Compound; Space group; Functional; Result
VO₅Se; C2/c, No. 15; r²SCAN; "electron density-of-states effective mass 5.1 m0; conduction band effective density of states N_c at 300 K 2.9e+20 cm⁻³; splitting between the lowest CB and the next like-spin CB 0.00 eV; hole effective mass m_p* 14 m0; m_dh* 13 m0; valence-band effective DOS at 300 K 1.2e+21 cm⁻³"
Hg₃Cu₆Sb₄S₁₂; R3, No. 146; r²SCAN; "electron density-of-states effective mass 0.12 m0; conduction band effective density of states N_c at 300 K 1e+18 cm⁻³; gap to the next-higher conduction band 0.80 eV; hole effective mass m_p* 0.80 m0; m_dh* 1.7 m0; valence-band effective DOS at 300 K 5.5e+19 cm⁻³"
BaBr₄; P1̄, No. 2; r2SCAN+rVV10; "electron density-of-states effective mass 6.9 m0; conduction band effective density of states N_c at 300 K 4.6e+20 cm⁻³; gap to the next-higher conduction band 0.01 eV; hole effective mass m_p* 1.7 m0; m_dh* 2.4 m0; valence-band effective DOS at 300 K 9.6e+19 cm⁻³"
C₂₈H₂₈N₂O₄; P1̄, No. 2; r2SCAN+rVV10; "electron density-of-states effective mass 8.3 m0; conduction band effective density of states N_c at 300 K 6e+20 cm⁻³; gap to the next-higher conduction band 0.00 eV; hole effective mass m_p* 6.7 m0; m_dh* 6.1 m0; valence-band effective DOS at 300 K 3.8e+20 cm⁻³"
orthorhombic V₂Mn₃O₈; -; r2SCAN+U; "electron density-of-states effective mass 9.2 m0; conduction band effective density of states N_c at 300 K 7e+20 cm⁻³; splitting between the lowest CB and the next like-spin CB 0.00 eV; opposite-spin CB edge relative to the overall CB minimum 0.09 eV; hole effective mass m_p* 4.6 m0; m_dh* 4.1 m0"
C₆H₆CeNO₈S; P1̄, No. 2; r2SCAN+rVV10; "electron density-of-states effective mass 9.1 m0; conduction band effective density of states N_c at 300 K 6.9e+20 cm⁻³; splitting between the lowest CB and the next like-spin CB 0.07 eV; opposite-spin CB edge relative to the overall CB minimum 0.01 eV; m_dh* 20 m0; valence-band effective DOS at 300 K 2.2e+21 cm⁻³"
Sr₂NH; Fd3̄m, No. 227; r²SCAN; "electron density-of-states effective mass 2.3 m0; conduction band effective density of states N_c at 300 K 8.6e+19 cm⁻³; gap to the next-higher conduction band 0.37 eV; hole effective mass m_p* 12 m0; m_dh* 17 m0; valence-band effective DOS at 300 K 1.7e+21 cm⁻³"
TcNpCa₂N₅; Cmc2₁, No. 36; r²SCAN; "electron density-of-states effective mass 5.4 m0; conduction band effective density of states N_c at 300 K 3.1e+20 cm⁻³; splitting between the lowest CB and the next like-spin CB 0.00 eV; hole effective mass m_p* 2.3 m0; m_dh* 4.2 m0; valence-band effective DOS at 300 K 2.2e+20 cm⁻³"
BaNi3V2O8(OH)2; R-3m; r2SCAN+U; "electron density-of-states effective mass 8.6 m0; conduction band effective density of states N_c at 300 K 6.3e+20 cm⁻³; splitting between the lowest CB and the next like-spin CB 0.00 eV; hole effective mass m_p* 7.5 m0; m_dh* 9.4 m0; valence-band effective DOS at 300 K 7.2e+20 cm⁻³"
NaAuH3; P-1; r2SCAN+rVV10; "electron density-of-states effective mass 0.91 m0; conduction band effective density of states N_c at 300 K 2.2e+19 cm⁻³; gap to the next-higher conduction band 0.41 eV; hole effective mass m_p* 0.62 m0; m_dh* 2.6 m0; valence-band effective DOS at 300 K 1e+20 cm⁻³"
NaInSeS; I212121; r2SCAN+rVV10; "electron density-of-states effective mass 0.26 m0; conduction band effective density of states N_c at 300 K 3.3e+18 cm⁻³; gap to the next-higher conduction band 1.55 eV; hole effective mass m_p* 0.81 m0; m_dh* 0.84 m0; valence-band effective DOS at 300 K 1.9e+19 cm⁻³"
In2GeTe4; I-4; r2SCAN+rVV10; "electron density-of-states effective mass 1.0 m0; conduction band effective density of states N_c at 300 K 2.7e+19 cm⁻³; gap to the next-higher conduction band 0.18 eV; hole effective mass m_p* 0.90 m0; m_dh* 3.5 m0; valence-band effective DOS at 300 K 1.6e+20 cm⁻³"
FeBiF₆; R3̄, No. 148; r2SCAN+U; "electron density-of-states effective mass 30 m0; conduction band effective density of states N_c at 300 K 4.2e+21 cm⁻³; splitting between the lowest CB and the next like-spin CB 0.00 eV; hole effective mass m_p* 1.4 m0; m_dh* 1.5 m0; valence-band effective DOS at 300 K 4.6e+19 cm⁻³"
K2PbS2; P21/c; r2SCAN+rVV10; "electron density-of-states effective mass 0.88 m0; conduction band effective density of states N_c at 300 K 2.1e+19 cm⁻³; gap to the next-higher conduction band 0.32 eV; hole effective mass m_p* 2.4 m0; m_dh* 2.1 m0; valence-band effective DOS at 300 K 7.9e+19 cm⁻³"
albite (AlNaSi₃O₈); -; r²SCAN; "electron density-of-states effective mass 0.49 m0; conduction band effective density of states N_c at 300 K 8.7e+18 cm⁻³; gap to the next-higher conduction band 2.94 eV; hole effective mass m_p* 6.5 m0; m_dh* 8.1 m0; valence-band effective DOS at 300 K 5.8e+20 cm⁻³"
C18H14Br4N2O6; P-1; r2SCAN+rVV10; "electron density-of-states effective mass 14 m0; conduction band effective density of states N_c at 300 K 1.3e+21 cm⁻³; gap to the next-higher conduction band 1.26 eV; hole effective mass m_p* 5.5 m0; m_dh* 5.3 m0; valence-band effective DOS at 300 K 3.1e+20 cm⁻³"
In2GeS; I-42d; r2SCAN+rVV10; "electron density-of-states effective mass 0.042 m0; conduction band effective density of states N_c at 300 K 2.2e+17 cm⁻³; gap to the next-higher conduction band 1.53 eV; hole effective mass m_p* 0.98 m0; m_dh* 3.6 m0; valence-band effective DOS at 300 K 1.7e+20 cm⁻³"
TcTiLi₄O₆; C2, No. 5; r²SCAN; "electron density-of-states effective mass 7.5 m0; conduction band effective density of states N_c at 300 K 5.2e+20 cm⁻³; splitting between the lowest CB and the next like-spin CB 0.03 eV; hole effective mass m_p* 14 m0; m_dh* 23 m0; valence-band effective DOS at 300 K 2.7e+21 cm⁻³"
C20H23N3O7; P1; r2SCAN+rVV10; "electron density-of-states effective mass 5.7 m0; conduction band effective density of states N_c at 300 K 3.4e+20 cm⁻³; gap to the next-higher conduction band 0.63 eV; hole effective mass m_p* 16 m0; m_dh* 8.9 m0; valence-band effective DOS at 300 K 6.6e+20 cm⁻³"
ReBaO₄Cl; Pmn2₁, No. 31; r²SCAN; "electron density-of-states effective mass 19 m0; conduction band effective density of states N_c at 300 K 2.1e+21 cm⁻³; gap to the next-higher conduction band 0.00 eV; hole effective mass m_p* 2.5 m0; m_dh* 3.4 m0; valence-band effective DOS at 300 K 1.6e+20 cm⁻³"
Au₂Rb₂TeSe; Amm2, No. 38; r2SCAN+rVV10; "electron density-of-states effective mass 1.0 m0; conduction band effective density of states N_c at 300 K 2.6e+19 cm⁻³; gap to the next-higher conduction band 0.25 eV; hole effective mass m_p* 0.82 m0; m_dh* 0.97 m0; valence-band effective DOS at 300 K 2.4e+19 cm⁻³"
PdLi₂F₆; P4₂/mnm, No. 136; r²SCAN; "electron density-of-states effective mass 17 m0; conduction band effective density of states N_c at 300 K 1.7e+21 cm⁻³; gap to the next-higher conduction band 0.00 eV; hole effective mass m_p* 7.5 m0; m_dh* 13 m0; valence-band effective DOS at 300 K 1.2e+21 cm⁻³"
MnCa₄F₁₀; R3̄m, No. 166; r2SCAN+U; "electron density-of-states effective mass 0.80 m0; conduction band effective density of states N_c at 300 K 1.8e+19 cm⁻³; splitting between the lowest CB and the next like-spin CB 0.67 eV; hole effective mass m_p* 5.0 m0; m_dh* 7.9 m0; valence-band effective DOS at 300 K 5.6e+20 cm⁻³"
YbO₂H; Pnma, No. 62; r²SCAN; "electron density-of-states effective mass 13 m0; conduction band effective density of states N_c at 300 K 1.2e+21 cm⁻³; splitting between the lowest CB and the next like-spin CB 0.00 eV; opposite-spin CB edge relative to the overall CB minimum 3.52 eV; hole effective mass m_p* 3.7 m0; m_dh* 4.0 m0"
C₁₈H₂₆Cl₂N₂; P1̄, No. 2; r2SCAN+rVV10; "electron density-of-states effective mass 6.8 m0; conduction band effective density of states N_c at 300 K 4.5e+20 cm⁻³; gap to the next-higher conduction band 0.69 eV; hole effective mass m_p* 4.7 m0; m_dh* 8.6 m0; valence-band effective DOS at 300 K 6.4e+20 cm⁻³"
CuCs₂Cl₇; I4/mmm, No. 139; r2SCAN+rVV10; "electron density-of-states effective mass 2.2 m0; conduction band effective density of states N_c at 300 K 8.4e+19 cm⁻³; gap to the next-higher conduction band 1.73 eV; hole effective mass m_p* 2.3 m0; m_dh* 11 m0; valence-band effective DOS at 300 K 9.4e+20 cm⁻³"
C26H28Cl2CuN4O8; P-1; r2SCAN+rVV10; "electron density-of-states effective mass 8.2 m0; conduction band effective density of states N_c at 300 K 5.9e+20 cm⁻³; splitting between the lowest CB and the next like-spin CB 1.46 eV; opposite-spin CB edge relative to the overall CB minimum 1.53 eV; hole effective mass m_p* 10 m0; m_dh* 7.4 m0"
In₂Ca₃Cl₈; C2/m, No. 12; r2SCAN+rVV10; "electron density-of-states effective mass 3.8 m0; conduction band effective density of states N_c at 300 K 1.9e+20 cm⁻³; gap to the next-higher conduction band 0.02 eV; hole effective mass m_p* 2.8 m0; m_dh* 7.6 m0; valence-band effective DOS at 300 K 5.2e+20 cm⁻³"
K₅CmO₅; C2/m, No. 12; r²SCAN; "electron density-of-states effective mass 6.7 m0; conduction band effective density of states N_c at 300 K 4.3e+20 cm⁻³; splitting between the lowest CB and the next like-spin CB 0.14 eV; hole effective mass m_p* 1.2 m0; m_dh* 7.9 m0; valence-band effective DOS at 300 K 5.6e+20 cm⁻³"
NpIn₂Br₄F₂; C2/m, No. 12; r2SCAN+rVV10; "electron density-of-states effective mass 12 m0; conduction band effective density of states N_c at 300 K 1e+21 cm⁻³; splitting between the lowest CB and the next like-spin CB 0.00 eV; opposite-spin CB edge relative to the overall CB minimum 0.46 eV; hole effective mass m_p* 1.4 m0; m_dh* 1.4 m0"
TlAg3ZrTe4; P-43m; r2SCAN+rVV10; "electron density-of-states effective mass 1.8 m0; conduction band effective density of states N_c at 300 K 6e+19 cm⁻³; gap to the next-higher conduction band 0.41 eV; hole effective mass m_p* 0.71 m0; m_dh* 2.1 m0; valence-band effective DOS at 300 K 7.7e+19 cm⁻³"
MnP₃O₉; Cc, No. 9; r2SCAN+U; "electron density-of-states effective mass 8.7 m0; conduction band effective density of states N_c at 300 K 6.4e+20 cm⁻³; splitting between the lowest CB and the next like-spin CB 0.00 eV; opposite-spin CB edge relative to the overall CB minimum 2.23 eV; hole effective mass m_p* 6.7 m0; m_dh* 5.2 m0"